Relaxed structures from a DFT study of these cases:
- C on O's site with added F near the interface of amorphous HfO2 on amorphous InGaZnO4
- C on O's site near the interface of amorphous HfO2 on amorphous InGaZnO4

They can include metastable forms and reference structures, such as a clean host or a free molecule. Learned potentials proposed many of the starting structures, and made any amorphous part.

A periodic cell (CGa20Hf40In20O159Zn20, charge +2), relaxed in r2SCAN:
260
Lattice="11 0 0 0 11 0 0 0 26.3517" pbc="T T T"
O 7.915 1.045 0.063
O 6.061 8.374 0.105
In 1.745 9.296 0.227
O 5.232 0.071 0.438
O 4.396 5.656 0.438
Ga 0.833 4.339 0.692
O 3.441 8.228 0.68
O 10.299 5.535 0.772
In 9.592 2.093 0.931
Zn 5.271 2.007 1.019
O 0.218 7.894 1.166
O 7.629 9.754 1.529
Zn 6.972 7.481 1.603
O 7.147 5.396 1.761
In 4.886 9.557 1.794
In 1.894 1.028 1.86
O 0.735 2.815 1.938
In 9.701 9.508 1.897
O 0.788 10.231 1.86
O 1.795 5.37 1.969
Zn 7.32 0.587 2.084
O 3.652 2.175 2.145
Ga 8.999 5.478 2.15
In 3.666 6.535 2.188
O 6.629 2.376 2.42
O 8.742 7.397 2.37
O 9.329 0.748 2.612
O 9.215 3.633 2.608
Ga 0.694 6.795 2.578
O 3.26 10.501 2.718
O 5.333 7.737 2.788
Zn 2.914 3.771 2.854
Zn 6.201 4.154 3.014
O 2.085 7.765 3.251
O 5.844 10.857 3.371
O 4.478 4.819 3.473
Ga 1.772 9.626 3.529
O 10.431 5.907 3.63
Zn 4.29 1.014 3.66
In 0.082 3.823 3.736
Zn 8.214 2.471 3.938
O 10.345 9.2 3.939
O 1.273 0.618 4.044
O 1.942 4.004 4.539
In 10.251 0.298 4.552
In 9.114 7.542 4.588
In 5.817 7.314 4.756
Ga 6.873 10.429 4.796
O 7.478 6.047 4.943
O 7.35 8.717 4.908
O 10.153 2.614 5.112
O 6.797 3.304 5.054
O 8.216 0.699 5.174
O 3.9 6.616 5.198
O 3.809 1.923 5.34
O 2.488 9.555 5.271
In 3.646 4.54 5.572
In 2.143 0.613 6
Ga 3.079 8.014 6.024
Zn 5.521 2.135 6.101
Ga 7.176 4.711 6.178
O 5.977 0.109 6.275
O 0.129 10.574 6.382
O 9.851 7.468 6.571
O 4.859 8.452 6.688
Ga 10.668 3.08 6.838
Zn 0.35 8.684 6.85
Ga 7.79 0.954 7.048
O 5.511 5.003 6.985
O 1.828 7.45 7.197
O 1.048 1.918 7.373
O 0.049 4.788 7.4
Ga 4.925 10.137 7.447
O 9.257 2.132 7.643
O 3.084 4.274 7.613
O 8.363 4.801 7.581
Ga 9.705 6.074 7.725
Zn 5.582 6.945 7.671
O 3.199 10.723 7.673
O 6.56 2.199 7.757
O 8.529 10.48 7.85
Zn 1.734 5.667 7.955
In 10.484 0.319 8.211
O 7.217 7.284 8.629
Zn 2.286 2.634 8.7
Ga 4.708 4.439 8.768
O 0.609 9.466 8.857
O 5.816 10.381 9.009
In 8.061 3.276 9.075
O 4.539 6.328 9.202
In 7.604 9.217 9.188
Ga 2.35 10.135 9.249
Zn 5.577 1.336 9.467
O 4.137 2.777 9.521
O 10.148 6.672 9.494
O 6.337 4.455 9.944
O 2.018 5.951 9.893
O 2.041 0.76 9.973
O 9.935 0.983 10.022
O 3.591 8.988 10.013
Ga 10.831 8.369 10.167
O 1.215 3.164 10.321
O 7.225 1.857 10.392
Ga 3.24 7.208 10.395
In 6.379 6.549 10.475
O 9.219 9.207 10.645
O 9.136 3.858 10.863
Zn 0.484 1.474 10.957
Ga 9.643 5.611 10.97
O 6.489 8.716 11.05
O 4.9 0.636 11.238
Ga 1.579 4.717 11.154
Ga 4.943 9.818 11.153
O 1.248 8.126 11.293
In 8.523 0.612 11.443
In 3.273 1.947 11.435
Zn 6.684 3.251 11.7
O 8.171 6.446 11.686
O 4.519 6.774 11.786
O 0.111 5.37 12.101
O 3.033 4.148 12.163
O 1.826 10.469 12.434
In 8.303 8.525 12.508
O 10.39 1.109 12.647
Ga 4.308 5.254 12.767
O 4.307 9.347 12.846
In 9.726 3.078 12.877
C 1.974 0.512 13
O 7.803 2.183 13.004
O 5.94 4.424 13.069
Ga 1.073 8.428 13.103
O 7.765 10.544 13.051
O 10.282 8.783 13.37
Zn 7.537 5.707 13.609
Zn 5.434 8.043 13.566
O 1.764 6.739 13.687
O 0.732 3.357 13.948
O 9.307 4.785 13.941
O 7.155 7.559 13.914
Zn 10.161 10.589 13.976
Hf 0.411 5.319 14.236
Zn 3.742 9.996 14.5
Hf 7.383 0.941 14.606
O 4.234 5.757 14.587
Hf 1.885 1.811 14.816
O 1.885 8.914 14.843
O 5.892 2.317 15.236
O 0.48 0.122 15.375
Hf 5.31 4.233 15.444
Hf 2.919 7.155 15.392
O 4.582 8.407 15.476
O 8.851 10.968 15.479
O 3.194 0.395 15.596
O 8.817 2.536 15.564
O 7.088 5.131 15.564
O 5.95 10.82 15.728
O 3.386 3.001 15.76
O 10.279 6.023 15.798
O 1.762 5.452 15.945
Hf 8.924 4.489 16.123
O 0.82 2.256 16.409
Hf 10.036 1.227 16.574
Hf 4.717 1.343 16.601
Hf 1.023 9.638 16.759
O 7.477 7.782 16.961
Hf 5.963 9.102 16.99
O 2.229 7.812 17.203
O 10.641 8.172 17.183
O 5.297 4.387 17.41
O 10.811 4.252 17.48
Hf 0.514 6.327 17.46
Hf 1.927 3.447 17.612
O 10.34 10.599 17.796
O 8.201 4.694 17.938
O 5.046 7.533 17.996
O 6.01 1.571 18.103
O 3.508 2.213 18.219
Hf 6.665 6.118 18.186
Hf 8.908 8.65 18.223
O 2.144 10.378 18.18
O 9.347 1.933 18.332
O 7.473 10.071 18.328
O 4.847 10.124 18.424
O 2.038 5.237 18.627
O 1.101 2.327 19.039
Hf 3.439 8.567 19.032
Hf 5.258 3.266 19.252
Hf 9.921 3.734 19.282
O 10.526 6.094 19.282
O 8.047 7.157 19.329
Hf 6.269 0.262 19.748
Hf 9.773 0.406 19.698
Hf 2.563 0.885 19.706
O 1.572 7.854 19.731
O 5.766 5.332 19.764
O 9.921 9.123 19.94
O 6.828 2.551 20.286
O 4.561 1.308 20.375
Hf 1.338 5.858 20.445
O 8.615 4.682 20.452
O 0.575 0.187 20.598
O 2.974 9.974 20.572
O 4.186 7.638 20.655
O 8.099 0.086 20.753
O 9.739 2.179 20.786
O 4.096 3.84 20.797
O 0.338 4.165 20.839
Hf 9.213 6.542 20.965
Hf 0.724 9.158 21.11
O 5.981 9.912 21.426
O 2.309 1.969 21.466
Hf 4.64 5.744 21.607
Hf 7.591 3.592 21.836
O 0.092 7.052 21.761
Hf 0.423 2.315 21.895
O 7.982 7.802 21.914
O 2.522 5.965 22.024
O 6.486 5.234 22.279
Hf 4.16 9.228 22.259
Hf 4.148 2.351 22.352
Hf 7.896 9.762 22.377
O 10.091 9.583 22.544
O 2.067 8.709 22.601
O 4.05 0.223 22.84
O 8.886 5.482 22.821
O 6.181 2.467 22.93
O 5.064 7.389 23.082
O 4.139 4.306 23.213
O 8.764 2.841 23.323
O 0.585 0.832 23.443
Hf 1.523 6.984 23.502
O 0.448 3.423 23.554
Hf 7.223 6.72 23.583
O 8.516 0.087 23.991
O 7.213 8.778 24.089
O 3.292 2.132 24.321
Hf 9.675 4.409 24.417
Hf 10.39 10.428 24.386
O 3.958 9.258 24.511
O 6.138 0.315 24.556
Hf 7.318 2.007 24.615
O 0.072 6.024 24.572
O 2.93 6.341 24.734
Hf 4.145 0.236 24.872
O 5.883 5.839 24.895
O 0.617 8.613 24.892
Hf 1.208 2.043 24.998
Hf 3.976 4.316 25.18
O 8.501 6.392 25.198
Hf 4.573 7.41 25.32
O 8.173 3.664 25.62
O 5.554 3.058 25.757
Hf 7.267 10.02 25.786
O 10.833 0.751 25.934
O 10.713 3.272 25.914
Hf 10.158 7.276 25.868
O 9.302 9.237 25.905
O 2.223 3.697 25.997
O 2.397 0.363 26.094
Zn 6.73 4.788 26.322

A periodic cell (CGa20Hf40In20O159Zn20), relaxed in r2SCAN:
260
Lattice="11 0 0 0 11 0 0 0 26.3517" pbc="T T T"
O 7.924 1.032 0.056
O 6.09 8.38 0.08
In 1.759 9.303 0.222
O 4.384 5.707 0.449
O 5.224 0.068 0.459
Ga 0.879 4.335 0.713
O 3.469 8.26 0.684
O 10.373 5.571 0.838
In 9.579 2.129 0.919
Zn 5.284 2.004 1.014
O 0.245 7.939 1.107
O 7.649 9.754 1.52
Zn 7.023 7.502 1.584
O 7.207 5.413 1.702
In 4.88 9.555 1.822
O 0.779 10.273 1.832
In 1.912 1.032 1.898
In 9.723 9.544 1.861
O 0.776 2.833 1.972
O 1.858 5.365 1.973
Zn 7.322 0.576 2.078
O 3.687 2.144 2.171
Ga 9.027 5.497 2.216
In 3.677 6.583 2.249
O 8.825 7.439 2.296
O 6.671 2.386 2.385
Ga 0.69 6.772 2.477
O 9.322 0.78 2.61
O 9.249 3.639 2.633
O 5.414 7.735 2.77
O 3.237 10.454 2.801
Zn 2.962 3.757 2.864
Zn 6.252 4.176 2.926
O 2.021 7.819 3.135
O 4.544 4.824 3.429
O 5.875 10.835 3.373
Ga 1.657 9.618 3.547
O 10.49 5.918 3.621
Zn 4.283 0.942 3.693
In 0.13 3.834 3.783
Zn 8.194 2.457 3.909
O 10.385 9.253 3.916
O 1.244 0.637 4.058
In 9.187 7.576 4.549
In 10.222 0.345 4.572
O 2.018 4.018 4.557
O 7.729 5.97 4.582
In 5.873 7.181 4.742
Ga 6.876 10.377 4.82
O 3.757 6.789 4.859
O 7.361 8.658 4.952
O 6.792 3.283 5.054
O 8.193 0.697 5.178
O 10.169 2.63 5.152
O 3.775 1.778 5.346
O 2.184 9.472 5.365
In 3.722 4.768 5.493
In 2.079 0.626 6.039
Ga 7.302 4.799 5.951
Ga 3.066 8.009 6.004
Zn 5.443 2.174 6.095
O 5.972 0.114 6.262
O 5.667 5.6 6.315
O 0.044 10.656 6.424
O 9.929 7.478 6.534
O 4.812 8.476 6.627
Zn 0.449 8.722 6.781
Ga 10.632 3.045 6.903
Ga 7.719 0.975 7.059
O 1.883 7.37 7.233
O 0.067 4.761 7.379
Ga 4.901 10.143 7.423
O 1.032 1.933 7.469
O 3.339 4.367 7.509
O 8.336 4.854 7.479
O 6.463 2.23 7.747
O 9.191 2.15 7.715
Ga 9.744 6.073 7.673
Zn 5.608 7.006 7.679
O 3.168 10.71 7.67
Zn 1.784 5.556 7.913
O 8.471 10.502 7.851
In 10.411 0.299 8.29
O 7.22 7.294 8.665
O 0.625 9.426 8.81
Zn 2.109 2.371 9.007
In 7.888 3.376 9.016
O 5.795 10.409 8.968
Ga 4.343 4.52 9.122
O 4.5 6.431 9.146
In 7.572 9.239 9.202
Ga 2.36 10.079 9.252
O 10.204 6.572 9.447
Zn 5.463 1.349 9.502
O 3.934 2.775 9.704
O 6.155 4.497 9.933
O 2.269 5.544 9.884
O 3.585 8.951 10.037
O 2.048 0.651 10.063
Ga 10.849 8.283 10.077
O 9.961 0.798 10.163
O 7.13 1.931 10.358
Ga 3.095 7.17 10.417
In 6.291 6.599 10.498
O 1.043 2.939 10.601
O 9.24 9.053 10.566
O 8.993 3.875 10.83
Ga 9.596 5.595 10.951
O 1.314 7.906 11.142
O 6.472 8.731 11.051
O 4.887 0.571 11.239
Ga 1.55 4.528 11.25
Ga 4.893 9.752 11.228
Zn 0.504 1.075 11.282
In 8.393 0.718 11.475
In 3.247 1.794 11.709
Zn 6.661 3.333 11.708
O 8.122 6.439 11.657
O 4.415 6.716 11.719
O 0.08 5.346 12.065
O 3.014 4.063 12.308
In 8.329 8.526 12.445
O 1.48 10.348 12.381
O 10.155 1.085 12.773
Ga 4.249 5.285 12.81
In 9.718 3.102 12.873
O 4.313 9.305 12.937
O 7.721 2.24 13.003
Ga 1.149 8.496 12.981
O 7.658 10.536 13.026
C 1.948 0.395 13.089
O 5.917 4.49 13.079
O 10.314 8.702 13.278
Zn 7.495 5.745 13.619
O 1.781 6.787 13.624
O 9.277 4.821 13.925
O 7.242 7.616 13.929
Zn 5.583 8.343 13.874
O 0.679 3.405 13.998
Zn 10.144 10.484 13.972
Hf 0.405 5.381 14.216
Zn 3.385 10.371 14.211
Hf 7.357 0.943 14.596
O 4.213 5.746 14.625
Hf 1.851 1.715 14.711
O 1.916 8.941 14.831
O 5.858 2.296 15.226
O 0.431 0.092 15.339
Hf 2.958 7.235 15.36
O 8.788 2.533 15.549
Hf 5.284 4.21 15.453
O 8.815 10.94 15.471
O 7.074 5.131 15.582
O 4.645 8.372 15.599
O 5.951 10.82 15.744
O 3.391 2.948 15.767
O 10.265 6.038 15.802
O 1.758 5.532 15.901
O 3.04 0.261 15.963
Hf 8.921 4.489 16.094
O 0.801 2.209 16.381
Hf 10.019 1.209 16.534
Hf 4.658 1.293 16.602
Hf 1.152 9.712 16.739
O 7.504 7.812 16.959
Hf 5.978 9.127 17.029
O 2.305 7.845 17.21
O 10.728 8.217 17.154
O 5.3 4.409 17.422
Hf 0.554 6.348 17.422
O 10.839 4.254 17.458
Hf 1.907 3.395 17.557
O 10.376 10.616 17.79
O 8.236 4.691 17.936
O 5.98 1.58 18.103
O 5.113 7.561 18.098
Hf 6.693 6.133 18.184
Hf 8.97 8.678 18.175
O 9.35 1.939 18.309
O 3.505 2.228 18.258
O 7.531 10.101 18.347
O 2.127 10.331 18.333
O 4.868 10.148 18.471
O 2.053 5.206 18.595
O 1.094 2.3 19.033
Hf 3.467 8.581 19.055
Hf 5.252 3.274 19.234
Hf 9.93 3.738 19.243
O 10.565 6.098 19.266
O 8.107 7.172 19.297
Hf 6.292 0.293 19.747
Hf 9.795 0.415 19.675
Hf 2.575 0.891 19.724
O 1.618 7.833 19.748
O 5.803 5.337 19.773
O 9.961 9.125 19.926
O 6.838 2.55 20.268
O 4.575 1.315 20.403
O 8.643 4.693 20.448
Hf 1.367 5.832 20.41
O 0.576 0.209 20.638
O 2.993 9.974 20.629
O 4.211 7.646 20.698
O 8.128 0.097 20.755
O 9.74 2.192 20.764
O 4.12 3.852 20.808
O 0.35 4.157 20.833
Hf 9.245 6.554 20.938
Hf 0.762 9.16 21.093
O 6.006 9.924 21.44
O 2.321 1.988 21.481
Hf 4.662 5.748 21.61
O 0.117 7.05 21.749
Hf 7.607 3.591 21.807
Hf 0.425 2.307 21.875
O 7.991 7.793 21.895
O 2.538 5.951 22.011
O 6.507 5.226 22.287
Hf 4.185 9.231 22.274
Hf 4.164 2.355 22.359
Hf 7.923 9.757 22.352
O 10.11 9.578 22.539
O 2.082 8.703 22.613
O 8.912 5.496 22.822
O 4.07 0.229 22.855
O 6.205 2.46 22.925
O 5.104 7.389 23.104
O 4.162 4.307 23.23
O 8.786 2.841 23.29
O 0.607 0.834 23.446
Hf 1.534 6.976 23.479
O 0.457 3.417 23.551
Hf 7.239 6.72 23.577
O 8.529 0.105 23.968
O 7.263 8.779 24.077
O 3.307 2.126 24.328
Hf 9.713 4.395 24.381
Hf 10.407 10.431 24.371
O 3.966 9.26 24.521
O 6.146 0.311 24.57
Hf 7.354 1.979 24.588
O 0.08 6.025 24.573
O 2.943 6.349 24.719
Hf 4.152 0.237 24.883
O 5.896 5.829 24.901
O 0.62 8.623 24.877
Hf 1.226 2.047 25.004
Hf 4.014 4.335 25.2
O 8.503 6.362 25.217
Hf 4.583 7.406 25.343
O 8.236 3.615 25.613
O 5.583 3.071 25.766
Hf 7.281 10.012 25.778
O 10.822 0.776 25.919
O 10.752 3.301 25.93
Hf 10.162 7.275 25.862
O 9.311 9.245 25.887
O 2.262 3.691 26.008
O 2.402 0.375 26.105
Zn 6.826 4.795 26.27

A periodic cell (CGa20Hf40In20O159Zn20, charge +1, net moment 1 μB), relaxed in r2SCAN:
260
Lattice="11 0 0 0 11 0 0 0 26.3517" pbc="T T T"
O 7.88 1.044 0.051
O 6.051 8.387 0.076
In 1.719 9.304 0.23
O 5.167 0.083 0.447
O 4.355 5.685 0.435
Ga 0.815 4.338 0.706
O 10.273 5.538 0.75
O 3.434 8.263 0.67
In 9.531 2.133 0.939
Zn 5.238 2.016 1.038
O 0.226 7.899 1.13
O 7.583 9.784 1.523
Zn 6.968 7.534 1.599
O 7.139 5.441 1.761
In 4.831 9.603 1.837
O 0.752 10.258 1.831
In 1.859 1.037 1.913
O 1.79 5.388 1.943
In 9.675 9.562 1.873
O 0.711 2.836 1.956
Zn 7.282 0.606 2.117
O 3.631 2.167 2.171
Ga 8.988 5.503 2.153
In 3.644 6.584 2.202
O 8.764 7.456 2.31
O 6.632 2.428 2.378
Ga 0.681 6.798 2.549
O 9.295 0.754 2.593
O 9.196 3.651 2.619
Zn 2.906 3.788 2.846
O 5.336 7.782 2.761
O 3.194 10.477 2.82
Zn 6.182 4.2 3.023
O 2.047 7.794 3.213
O 4.451 4.892 3.438
O 5.809 10.905 3.412
O 10.407 5.925 3.593
Ga 1.624 9.618 3.571
Zn 4.212 1.006 3.728
In 0.064 3.842 3.775
O 10.401 9.257 3.908
Zn 8.157 2.535 3.951
O 1.22 0.657 4.054
O 1.948 4.038 4.522
In 9.116 7.606 4.53
In 10.191 0.373 4.557
In 5.825 7.386 4.739
O 7.492 6.098 4.816
O 7.361 8.794 4.894
Ga 6.822 10.496 4.864
O 6.721 3.367 5.038
O 3.862 6.789 5.131
O 8.162 0.789 5.183
O 10.106 2.651 5.15
O 3.75 1.869 5.399
O 2.184 9.502 5.39
In 3.622 4.728 5.52
In 2.057 0.644 6.043
Zn 5.454 2.219 6.137
Ga 7.167 4.809 6.105
Ga 3.084 8.091 6.135
O 5.983 0.192 6.371
O 9.941 7.528 6.448
O 0.004 10.716 6.403
O 4.835 8.62 6.706
Zn 0.422 8.797 6.716
Ga 10.602 3.095 6.891
O 5.5 5.192 6.863
Ga 7.789 1.053 7.071
O 0.125 4.805 7.277
O 1.853 7.522 7.332
O 8.413 4.844 7.444
O 1.014 1.962 7.466
Ga 9.782 6.089 7.539
O 3.079 4.476 7.556
Zn 5.635 7.105 7.628
Ga 4.918 10.261 7.566
O 3.179 10.813 7.716
O 9.249 2.15 7.776
O 6.568 2.304 7.778
O 8.466 10.544 7.867
Zn 1.673 5.772 8.098
In 10.406 0.328 8.307
Zn 2.309 2.899 8.49
O 7.229 7.406 8.614
Ga 4.695 4.638 8.656
O 0.668 9.562 8.765
In 7.943 3.435 9.127
O 4.497 6.535 9.113
O 5.775 10.556 9.177
O 4.136 2.87 9.325
O 10.395 6.647 9.26
In 7.659 9.306 9.267
Ga 2.372 10.172 9.286
Zn 5.678 1.533 9.482
O 6.257 4.606 9.719
O 2.185 5.835 10.027
Ga 10.976 8.33 9.969
O 3.672 9.095 10.068
O 2.054 0.675 10.212
O 9.965 0.662 10.272
O 1.426 3.204 10.373
O 9.475 3.93 10.406
In 6.319 6.614 10.419
Ga 3.24 7.295 10.443
O 9.337 8.873 10.511
O 7.276 1.983 10.597
Ga 9.667 5.687 10.692
Zn 0.417 1.635 10.82
In 3.22 2.152 11.135
O 1.398 8.176 11.133
O 6.554 8.823 11.063
Ga 5.042 10.008 11.111
Ga 1.572 4.764 11.349
O 4.878 0.963 11.403
O 8.138 6.305 11.505
O 4.521 6.692 11.762
In 8.648 0.893 11.875
O -0.001 5.476 12.009
Zn 6.163 2.562 12.123
In 8.418 8.29 12.335
O 2.985 3.962 12.426
O 0.697 10.395 12.593
In 9.852 3.289 12.706
O 1.509 1.434 12.773
Ga 4.293 5.23 12.823
C 1.676 0.108 12.919
O 4.533 9.568 12.851
Ga 1.097 8.464 12.961
O 8.614 10.205 13.036
O 5.829 4.208 13.112
O 7.106 1.432 13.358
Zn 7.33 5.576 13.542
O 1.921 6.822 13.475
O 10.388 7.942 13.594
Zn 5.569 8.321 13.731
O 7.176 7.461 13.776
O 9.141 4.866 13.921
Zn 3.283 10.48 13.913
O 0.617 3.893 13.97
Hf 0.096 5.9 14.17
Zn 9.767 9.818 14.472
Hf 1.976 2.537 14.633
O 4.21 5.756 14.602
O 1.972 9.009 14.786
O 3.201 0.936 15.208
Hf 7.117 1.135 15.235
Hf 2.956 7.27 15.284
O 0.163 10.803 15.358
O 4.721 8.28 15.531
Hf 5.13 4.216 15.645
O 6.963 5.061 15.596
O 5.5 2.284 15.676
O 8.701 2.498 15.666
O 1.499 5.902 15.776
O 3.048 3.619 15.878
O 10.028 6.119 15.94
O 5.771 10.712 15.904
O 8.596 10.867 15.853
Hf 8.818 4.502 16.064
O 0.804 2.207 16.166
Hf 10.034 1.133 16.541
Hf 1.115 9.705 16.731
Hf 4.336 0.782 16.954
O 7.528 7.69 16.988
Hf 5.988 8.962 16.993
O 2.341 7.956 17.205
O 10.668 8.282 17.189
Hf 0.46 6.411 17.436
O 10.805 4.241 17.451
Hf 1.759 3.421 17.623
O 5.269 4.489 17.575
O 2.448 10.813 17.786
O 10.607 10.715 17.914
O 8.198 4.63 17.955
O 5.883 1.486 18.132
O 5.107 7.486 18.117
O 9.281 1.889 18.315
O 3.429 2.29 18.256
Hf 6.671 6.053 18.278
Hf 8.894 8.606 18.272
O 7.472 10.007 18.424
O 4.815 10.085 18.364
O 1.991 5.25 18.548
O 0.958 2.242 19.009
Hf 3.479 8.485 19.045
Hf 5.199 3.216 19.247
Hf 9.826 3.711 19.22
O 10.481 6.118 19.276
O 8.044 7.145 19.387
Hf 9.792 0.433 19.703
O 1.554 7.846 19.674
Hf 6.294 0.274 19.792
Hf 2.491 0.922 19.752
O 5.805 5.297 19.882
O 9.927 9.151 19.942
O 6.793 2.477 20.28
O 4.494 1.278 20.389
Hf 1.313 5.847 20.401
O 2.892 9.961 20.441
O 8.575 4.657 20.46
O 0.58 0.19 20.641
O 4.164 7.604 20.688
O 8.107 0.088 20.782
O 9.687 2.2 20.799
O 4.08 3.817 20.814
O 0.297 4.172 20.785
Hf 9.212 6.499 20.995
Hf 0.709 9.146 21.095
O 5.957 9.902 21.422
O 2.252 2.043 21.464
Hf 4.634 5.699 21.648
O 0.095 7.054 21.74
Hf 7.56 3.551 21.832
Hf 0.364 2.363 21.916
O 7.987 7.783 21.927
O 2.488 5.938 21.997
Hf 4.152 9.203 22.274
Hf 4.114 2.334 22.365
O 6.479 5.188 22.351
Hf 7.907 9.748 22.375
O 10.087 9.576 22.544
O 2.075 8.699 22.565
O 3.987 0.2 22.826
O 8.892 5.478 22.83
O 6.141 2.436 22.918
O 5.064 7.387 23.085
O 4.115 4.294 23.229
O 0.547 0.861 23.441
O 8.714 2.856 23.352
Hf 1.51 6.976 23.484
O 0.409 3.458 23.564
Hf 7.214 6.716 23.595
O 8.487 0.079 23.981
O 7.205 8.779 24.082
O 3.26 2.114 24.314
Hf 10.365 10.441 24.388
Hf 9.646 4.427 24.453
O 3.942 9.248 24.489
O 6.094 0.32 24.565
Hf 7.266 2.02 24.641
O 0.054 6.043 24.563
O 2.919 6.341 24.709
Hf 4.102 0.228 24.875
O 5.868 5.845 24.914
O 0.601 8.631 24.87
Hf 1.179 2.038 25.014
Hf 3.952 4.335 25.2
O 8.489 6.376 25.198
Hf 4.56 7.415 25.342
O 8.156 3.655 25.667
O 5.527 3.066 25.757
Hf 7.238 10.028 25.783
O 10.791 0.76 25.927
O 10.697 3.273 25.921
Hf 10.144 7.295 25.864
O 9.278 9.247 25.903
O 2.204 3.694 25.997
O 2.362 0.374 26.091
Zn 6.72 4.804 26.341
